First-principles data

DFT-r2SCAN gives NiPd3Fe3Mn in Pmm2, no. 25 a theoretical E_gap of 0.00 eV.
HSE03 predicts that VRb3Te4 in I-43m, no. 217 (on the lattice of K3VTe4) has a theoretical minimum direct band gap of 1.272 eV.
DFT-PBEsol predicts that Al5Zn3Sr2 in P-4m2, no. 115 (remark: without LO-TO splitting) has a highest phonon wavenumber at q = 0 (without LO–TO splitting) of 336 cm^-1.
DFT-PBEsol gives NiCo3 in P-6m2, no. 187 (at 16 GPa) (remark: doubtful: differences from other cells or methods may come from unequal k-meshes, smearings or other settings) a MAE per atom (> 0 for easy axis) of 0.016 meV atom⁻¹ and a uniaxial magnetocrystalline anisotropy constant Ku (positive for easy axis) of 0.264 MJ/m³.
DFT-r2SCAN predicts that In2Al4As5Sb in P3m1 (at 8 GPa) has a theoretical minimum direct band gap of 1.305 eV.
DFT-HSE06 gives Pt3ZrSe5Te3 in P3m1, no. 156 (+2.25% shear strain between [11-20] and [1-100]) an electronic DOS in a window of about ±0.4 eV centered on the Fermi energy of 0.211 states/eV per atom.
PET-OMAD-S (machine-learned potential) gives Y3PSb2 in P-3m1, no. 164 (+0.75% biaxial strain in the (0001) plane) an E_strain of 0.944 meV atom⁻¹ and a mean in-plane normal stress in the tension-positive convention of 0.772 GPa.
DFT (LDA) gives MgHgZn2Te4 in Aem2 (remark: doubtful: it includes the strain energy of another functional's geometry) an energy relative to the I-42m ordering of -4.292 meV atom⁻¹.
evGW0@r²SCAN predicts that C4H12Br4FeAs in F-43m, no. 216 (at 2 GPa) has a theoretical E_gap of 5.35 eV.
DFT-r2SCAN predicts that W2MoSiC4 in P3m1 (P3m1 order with 20% unlike pairs) has an electronic DOS in a window of about ±0.4 eV centered on the Fermi energy of 0.487 states/eV per atom.
DFT-PBEsol gives ZnMg5S2Te4 in P3m1, no. 156 an electron effective mass m* of 0.19 mₑ.
DFT-PBEsol predicts that PbZn3SeTe3 in Amm2 (remark: without LO-TO splitting) has a highest phonon wavenumber at q = 0 (without LO–TO splitting) of 199 cm^-1.